{"compound": "wolframite-type MgWO4", "space_group": "#13", "system": "point defect Ag_Mg, sublattice concentration 1/4", "method": "r2SCAN+D3(BJ)-ATM", "energy of substitution [eV]": 7.00}
{"compound": "ordered HfSe1.75Te0.25", "space_group": "#156", "system": "point defect I_Se (site 4 of 7), sublattice concentration 1/21", "method": "PET-MAD-S 1.6 (machine-learned potential)", "remark": "doubtful: it includes the strain energy of another functional's geometry", "energy of substitution [eV]": 0.44}
{"compound": "YAg2Si2", "space_group": "#139", "system": "point defect Sr_Y, sublattice concentration 1/5", "method": "LDA", "remark": "doubtful: it includes the strain energy of another functional's geometry", "energy of substitution [eV]": 0.64}
{"compound": "ordered In0.4Al0.6P0.2As0.8", "space_group": "#119", "system": "point defect Ge_As (site 1 of 2), sublattice concentration 1/12", "method": "r2SCAN+SOC", "remark": "doubtful: it includes the strain energy of another functional's geometry", "energy of substitution [eV]": 1.79}
{"compound": "ordered In0.25Ga0.75P0.875As0.125", "space_group": "#160", "system": "point defect Si_Ga (site 5 of 6), sublattice concentration 1/18", "method": "PET-MAD-S 1.6 (machine-learned potential)", "energy of substitution [eV]": 0.89}
{"compound": "K3Na3Bi2", "space_group": "P3m1", "system": "Rb substituting for K (next to 4 Bi, 1 K and 6 Na), 1 in 12", "method": "AM05", "remark": "doubtful: it includes the strain energy of another functional's geometry", "energy of substitution [eV]": 0.14}
{"compound": "Cd7S3Se2Te2", "space_group": "#44", "system": "point defect Br_Te, sublattice concentration 1/4", "method": "HSE06", "energy of substitution [eV]": 0.51}
{"compound": "Sr3Au9Ag2", "space_group": "#12", "system": "point defect Zn_Au (8-fold site), sublattice concentration 1/18", "method": "GGA-PBEsol", "energy of substitution [eV]": -0.12}
{"compound": "ScBi2InO6", "space_group": "#146", "system": "point defect Sn_Bi (site 2 of 2), sublattice concentration 1/8", "method": "r2SCAN+rVV10", "energy of substitution [eV]": 0.45}
{"compound": "RbHgSbSe3", "space_group": "#14", "system": "point defect Au_Hg, sublattice concentration 1/4", "method": "r²SCAN", "energy of substitution [eV]": 1.13}
{"compound": "TaNb2WS8", "space_group": "#25", "system": "point defect P_S (next to 1 Nb and 2 Ta), sublattice concentration 1/16", "method": "SevenNet-0 (machine-learned potential)", "remark": "doubtful: it includes the strain energy of another functional's geometry", "energy of substitution [eV]": 0.80}
{"compound": "Sc4C2Bi", "space_group": "#166", "system": "point defect Pb_Bi, sublattice concentration 1/4", "method": "r2SCAN+SOC", "remark": "doubtful: it includes the strain energy of another functional's geometry", "energy of substitution [eV]": -0.08}
{"compound": "Pd5InSe", "space_group": "#123", "system": "point defect Te_Se, sublattice concentration 1/4", "method": "GGA-PBEsol", "energy of substitution [eV]": -0.09}
{"compound": "Nb4W2C5", "space_group": "#5", "system": "point defect P_C (site 4 of 5), sublattice concentration 1/15", "method": "r2SCAN+rVV10+SOC", "remark": "doubtful: it includes the strain energy of another functional's geometry", "energy of substitution [eV]": 1.69}
{"compound": "In4Al3Sb7", "space_group": "#8", "system": "point defect Bi_Sb (site 5 of 7), sublattice concentration 1/21", "method": "PBEsol+D3(BJ)", "remark": "doubtful: it includes the strain energy of another functional's geometry", "energy of substitution [eV]": 0.37}
{"compound": "Zr4PtAg", "space_group": "#123", "system": "point defect Cu_Pt, sublattice concentration 1/4", "method": "vdW-DF3-opt1", "remark": "doubtful: it includes the strain energy of another functional's geometry", "energy of substitution [eV]": 1.76}
{"compound": "BaPtZn", "space_group": "P63/mmc", "system": "Sr substituting for Ba, 1 in 8", "method": "HSE06", "energy of substitution [eV]": -0.04}
{"compound": "PdNiGe", "space_group": "P4/nmm", "system": "Al substituting for Pd, 1 in 8", "method": "GGA-PBEsol", "energy of substitution [eV]": 1.58}
{"compound": "D03 Fe3Ga", "system": "point defect Hg_Ga, sublattice concentration 1/8", "method": "r2SCAN+rVV10", "energy of substitution [eV]": 1.84}
{"compound": "CoNiGe4", "space_group": "Fmmm", "system": "Si substituting for Ge, 1 in 16", "method": "BEEF-vdW", "remark": "doubtful: it includes the strain energy of another functional's geometry", "energy of substitution [eV]": -0.19}
{"compound": "MgBi4O8", "space_group": "#2", "system": "point defect F_O (next to 3 Bi), sublattice concentration 1/16", "method": "SevenNet-l3i5 (machine-learned potential)", "energy of substitution [eV]": -2.09}
{"compound": "Cd4Zn2S3Te3", "space_group": "#1", "system": "point defect Bi_Cd (site 3 of 4), sublattice concentration 1/8", "method": "MS1", "remark": "doubtful: it includes the strain energy of another functional's geometry", "energy of substitution [eV]": 2.14}
{"compound": "Mo3Cr", "space_group": "Pm-3n", "system": "Mn substituting for Cr, 1 in 8", "method": "r²SCAN", "remark": "doubtful", "energy of substitution [eV]": -0.42}
{"compound": "Rb2KAs", "space_group": "#194", "system": "point defect P_As, sublattice concentration 1/8", "method": "r²SCAN", "energy of substitution [eV]": 0.50}
{"compound": "ZrWMo2S8", "space_group": "#156", "system": "point defect Bi_Mo (site 2 of 2), sublattice concentration 1/8", "method": "rVV10", "energy of substitution [eV]": 5.00}
{"compound": "β-Li3TaO4", "space_group": "#15", "system": "point defect Ge_Ta, sublattice concentration 1/4", "method": "LDA", "remark": "doubtful: it includes the strain energy of another functional's geometry", "energy of substitution [eV]": 7.38}
{"compound": "PdGeSe3", "space_group": "C2/m", "system": "Al substituting for Ge, 1 in 6", "method": "PET-OMat-S (machine-learned potential)", "remark": "doubtful: it includes the strain energy of another functional's geometry", "energy of substitution [eV]": -0.88}
{"compound": "Cd3SnSe4", "space_group": "I-42m", "system": "Tl substituting for Sn, 1 in 4", "method": "SevenNet-l3i5 (machine-learned potential)", "energy of substitution [eV]": -0.12}
{"compound": "MgHf2Ni9", "space_group": "#123", "system": "point defect Zr_Hf, sublattice concentration 1/8", "method": "r²SCAN", "energy of substitution [eV]": 0.26}
{"compound": "MgY3Ag4", "space_group": "P4/mmm", "system": "Sc substituting for Y (site 3 of 3), 1 in 12", "method": "r²SCAN", "energy of substitution [eV]": 0.26}
{"compound": "SrTa4O11", "space_group": "#182", "system": "point defect Cr_Ta (site 1 of 2), sublattice concentration 1/8", "method": "HSE06", "energy of substitution [eV]": 6.66}
{"compound": "Cs2NaErCl6", "space_group": "#225", "system": "point defect La_Er, sublattice concentration 1/4", "method": "r²SCAN", "remark": "doubtful: the cells may be in different spin or electronic states, so their differences needn't come from the stated change", "energy of substitution [eV]": -3.66}